First-principles data

| compound | symmetry | system | theory | remark | result | experimental value |
|---|---|---|---|---|---|---|
| Rb$_2$SiS$_3$ | No. 12 | - | HSE | - | calculated minimum direct band gap 3.99 eV; bandgap calculated with spin–orbit coupling (SOC) 3.91 eV | - |
| Zr$_6$BI$_{12}$ | No. 148 | - | r2SCAN+rVV10 | - | shear modulus 18 GPa; modulus of elasticity 42 GPa | - |
| Cs$_3$AuSn$_4$ | No. 59 | - | Boltzmann equation in r2SCAN | - | off-diagonal share of the lattice thermal conductivity at 300 K from r2SCAN Boltzmann transport 15.23 %; ratio of the largest to the smallest principal lattice thermal conductivity at 300 K calculated with r2SCAN 2.5; smallest principal value of the lattice thermal conductivity tensor at 300 K calculated with the r²SCAN functional 0.24 W m⁻¹ K⁻¹; mean relative phonon linewidth at 300 K (r2SCAN) 5.8 %; average lattice thermal conductivity at 300 K from the Boltzmann transport equation with r2SCAN 0.38 W m⁻¹ K⁻¹ | - |
| Na$_4$Cu$_3$FeO$_8$ | No. 10 | - | r2SCAN+U | - | shear modulus 53 GPa; modulus of elasticity 130 GPa | - |
| ordered Bi$_2$Te$_{1.5}$Se$_{1.5}$ | No. 160 | (0001) surface | r2SCAN+D4 | - | surface energy γ 0.1 J/m^2 | - |
| Li$_3$AgS$_2$ | No. 72 | - | HSE | - | calculated E$_g$ 3.2 eV | - |
| Pb$_3$(BO$_3$)$_2$ | No. 12 | - | r2SCAN+rVV10 with the gap of HSE06, with independent particles | - | highest principal refractive index n$_{max}$ (λ → ∞) 2.16; effective single-oscillator energy 7.3 eV | - |
| BiO2 | C2/c | - | r²SCAN | - | mass density 9.34 g/cm3; E$_{compound}$ − E$_{competing}$ phases -1 meV atom⁻¹; E$_{coh}$ per atom 3.75 eV atom⁻¹ | - |
| YNiGe2 | Cmcm | - | r2SCAN+rVV10 | - | shear modulus 48 GPa; modulus of elasticity 125 GPa | - |
| ordered Mg$_{0.2}$Hg$_{0.4}$Cd$_{0.4}$Te | No. 8 | - | r²SCAN | - | compression modulus 39 GPa | - |
| ZnInGaO$_4$ | No. 160 | temperature: 300, grain: 20, mass of: In, mass: 175.0 | Boltzmann equation in the hybrid HSE06, with In's mass set to 175 | - | HSE06 mean phonon thermal conductivity κ$_{ph}$ from the Boltzmann transport equation for 20 nm grains at 300 K with the mass of one atomic species altered 5.28 W m⁻¹ K⁻¹ | - |
| Mg$_2$Ta$_2$O$_7$ | No. 12 | (110) surface | r²SCAN | - | surface energy γ 1.1 J/m^2 | - |
| ordered Mg$_{0.25}$Hg$_{0.5}$Zn$_{0.25}$Te | No. 82 | - | HSE | - | calculated E$_g$ 1.3 eV | - |
| Co$_3$Ga$_2$Ge | No. 65 | (151) surface | r²SCAN | - | surface energy γ 1.5 J/m^2 | - |
| LaAuSn | P63mc | - | r²SCAN | - | total magnetic moment per atom 0.0 Bohr magnetons per atom | - |
| Li2SrMg2 | R-3m | - | r²SCAN | - | shear modulus 11 GPa; modulus of elasticity 27 GPa | - |
| Zr$_2$SnC MAX phase | No. 194 | - | anisotropic Eliashberg theory in r2SCAN | - | Tc within anisotropic Migdal-Eliashberg theory at the r2SCAN level 0.2 K | - |
| Lu$_3$InN$_2$ | No. 194 | - | HSE | - | calculated E$_g$ 0.0 eV | - |
| Ca₂LaRuO₆ | No. 7 | temperature: 300 | Boltzmann equation in PET-OMat, on a structure that the potential relaxed and DFT didn't | without scattering by spins | b-axis lattice thermal conductivity at 300 K (machine-learned interatomic potential, phonon BTE) 1.77 W m⁻¹ K⁻¹; c-axis lattice thermal conductivity at 300 K from the Boltzmann transport equation with a machine-learned potential 1.65 W m⁻¹ K⁻¹ | - |
| CuRuO$_4$ | No. 65 | - | r²SCAN | - | formation enthalpy -0.9 eV atom⁻¹ | - |
| HgS | No. 186 | - | r²SCAN | - | compression modulus 58 GPa | HgS (α (cinnabar), P3121): bulk modulus = 19.4 GPa (298 K) |
| Cu2SiTe2S | Cmc21 | - | r²SCAN | - | phononic thermal conductivity κ$_{ph}$ parallel to the crystallographic a axis at 300 K from the BTE at the r2SCAN level 4.26 W m⁻¹ K⁻¹; κ$_{lat}$,b (300 K, BTE, r2SCAN) 4.27 W m⁻¹ K⁻¹; lattice contribution to the c-axis thermal conductivity at 300 K from Boltzmann transport theory at the r2SCAN level 4.57 W m⁻¹ K⁻¹; thermal-conductivity-weighted median phonon mean free path at 300 K from r2SCAN BTE calculations 134.8 nm; isotropic average of the lattice thermal conductivity tensor at 300 K without isotopic disorder (phonon Boltzmann equation, r2SCAN meta-GGA) 4.42 W m⁻¹ K⁻¹; fractional four-phonon contribution to the inverse lifetime of heat-carrying phonons at 300 K from Boltzmann transport theory at the r2SCAN level 10.9 % | - |
| Ba$_6$CuAg | No. 163 | - | r²SCAN | - | calculated E$_g$ 0.0 eV | - |
| Mn$_3$FeGe$_2$ | No. 72 | - | r²SCAN | - | width of the photon-energy interval showing hyperbolic behaviour 0.00 eV; metric chroma (C*) 4; lightness L* 78.8; CIE a* 2; b* 4; minimum plasma energy over polarizations 1.35 eV | - |